At the MACE-MPA-0 (machine-learned potential) level, FeIr₃Sn₄ (R3, no. 146) (+2.4% biaxial strain in (0001), no Poisson relaxation) (remark: not the ground state) shows an E(ε) − E(0) of 13.61 meV per atom and a mean in-plane normal stress in the tension-positive convention of 4.897 GPa. At the DFT-PBEsol level, SrAg₂Si₂ (I4/mmm, no. 139) (biaxial ε∥ = +2%, (001) plane) (remark: doubtful) shows an E(ε) − E(0) of 5.486 meV per atom. At the SevenNet-l3i5 (machine-learned potential) level, ordered Zr₀.₅Ti₀.₅O₂ (P2₁/m, no. 11) (biaxial ε∥ = +0.75%, (100) plane) shows an E(ε) − E(0) of 1.071 meV per atom and a mean in-plane normal stress in the tension-positive convention of 1.989 GPa. According to SevenNet-l3i5+D3(BJ) (machine-learned potential), ZrGeSi₄N₈ (R3m, no. 160) (biaxial ε∥ = +2%, (112̄0) plane) has an E(ε) − E(0) of 10.97 meV per atom and a mean in-plane normal stress in the tension-positive convention of 8.852 GPa. According to MACE-MPA-0 (machine-learned potential), Cd2BiTaO6 (R-3) (-1% biaxial strain in the (0001) plane) has an E(ε) − E(0) of 2.280 meV per atom and a mean in-plane normal stress in the tension-positive convention of -2.580 GPa. According to rigid-ion Morse (force field), MgZn₂O₃ (Cmc2₁, no. 36) (biaxial ε∥ = -1%, (010) plane) has an E(ε) − E(0) of 1.000 meV per atom and a mean in-plane normal stress in the tension-positive convention of -1.354 GPa. At the MACE-MPA-0 (machine-learned potential) level, IrNi₃Si₄ (Pm, no. 6) (biaxial ε∥ = -2%, (100) plane) shows an E(ε) − E(0) of 7.855 meV per atom and a mean in-plane normal stress in the tension-positive convention of -5.038 GPa. At the CHGNet 0.3.0+D3(BJ) (machine-learned potential) level, Pb3Zr2TiO9 (Cm) (+2.25% uniaxial strain along [001]) shows an E(ε) − E(0) of 2.278 meV per atom and a uniaxial stress (tension positive) of 2.409 GPa. According to PET-OMat-S (machine-learned potential), Sc5In2N7 (C2/m) (-0.75% biaxial strain in the (001) plane) has an E(ε) − E(0) of 1.725 meV per atom and a mean in-plane normal stress in the tension-positive convention of -3.111 GPa. At the PET-OMAD-S (machine-learned potential) level, ordered Al₀.₅Ga₁.₅O₃ (R3, no. 146) (biaxial ε∥ = +2%, (0001) plane) shows an E(ε) − E(0) of 10.52 meV per atom and a mean in-plane normal stress in the tension-positive convention of 8.748 GPa. At the DFT-r2SCAN level, ordered Hf₀.₅Zr₀.₅O₂ (P4̄m2, no. 115) (-3% biaxial strain in (001), no Poisson relaxation) shows an E(ε) − E(0) of 43.66 meV per atom and a mean in-plane normal stress in the tension-positive convention of -21.84 GPa. According to PET-MAD-S 1.6 (machine-learned potential), ordered Sn₀.₅Ge₂.₅N₄ (F4̄3m, no. 216) (-1.6% [001] uniaxial strain) has an E(ε) − E(0) of 1.914 meV per atom and a uniaxial stress (tension positive) of -3.642 GPa. At the DFT (LDA) level, ordered Cd₀.₆₂₅Hg₀.₃₇₅S₀.₈₇₅Se₀.₁₂₅ (R3m, no. 160) (under uniaxial strain of +4.5% in the [0001] direction, other dimensions fixed) shows an E(ε) − E(0) of 15.30 meV per atom and a uniaxial stress (tension positive) of 4.347 GPa. According to r2SCAN+rVV10, ordered Ba₀.₅Sr₀.₂₅Ca₀.₂₅TiO₃ (I4/mmm, no. 139) (biaxial ε∥ = +2%, (110) plane) has an E(ε) − E(0) of 10.35 meV per atom and a mean in-plane normal stress in the tension-positive convention of 6.595 GPa. According to GFN1-xTB (tight binding), SnSiGe2 (P3m1) (+1.2% uniaxial strain along [11-20]) has an E(ε) − E(0) of 0.886 meV per atom and a uniaxial stress (tension positive) of 0.874 GPa. According to PET-MAD-S 1.6 (machine-learned potential), alpha-quartz SiO₂ (P3₂21, no. 154) (biaxial ε∥ = -1.5%, (112̄0) plane) has an E(ε) − E(0) of 1.812 meV per atom and a mean in-plane normal stress in the tension-positive convention of -1.536 GPa. According to MACE-MPA-0 (machine-learned potential), EuSnN₂ (P3m1, no. 156) (biaxial ε∥ = +0.8%, (0001) plane) has an E(ε) − E(0) of 0.168 meV per atom and a mean in-plane normal stress in the tension-positive convention of 0.223 GPa. According to PBE+D3(BJ), 3R-WS2 (R3m) (+1.6% uniaxial strain along [11-20]) has an E(ε) − E(0) of 3.071 meV per atom and a uniaxial stress (tension positive) of 3.578 GPa. According to DFT-PBEsol, tausonite (SrTiO₃) (-0.5% [001] uniaxial strain) has an E(ε) − E(0) of 0.325 meV per atom and a uniaxial stress (tension positive) of -1.535 GPa. According to PET-OMat-S (machine-learned potential), MnZn (Pm-3m) (+2% biaxial strain in the (110) plane) has an E(ε) − E(0) of 6.298 meV per atom and a mean in-plane normal stress in the tension-positive convention of 3.509 GPa. According to DFT-r2SCAN, famatinite Cu₃SbS₄ (biaxial ε∥ = -0.75%, (001) plane) has an E(ε) − E(0) of 0.602 meV per atom and a mean in-plane normal stress in the tension-positive convention of -0.670 GPa. According to DFT-PBE, Li₂PtF₆ (P4₂/mnm, no. 136) (+3% biaxial strain in (001), no Poisson relaxation) has an E(ε) − E(0) of 6.800 meV per atom and a mean in-plane normal stress in the tension-positive convention of 2.839 GPa. According to r2SCAN+rVV10, GeSb₂S₄ (R3m, no. 160) (-0.5% [0001] uniaxial strain) has an E(ε) − E(0) of 0.052 meV per atom and a uniaxial stress (tension positive) of -0.136 GPa. According to MACE-MPA-0 (machine-learned potential), CdHg₅Te₆ (P31m, no. 157) (+2.25% [11̄00]/[0001] shear strain) has an E(ε) − E(0) of 0.651 meV per atom and a shearing stress (τ) of 0.252 GPa.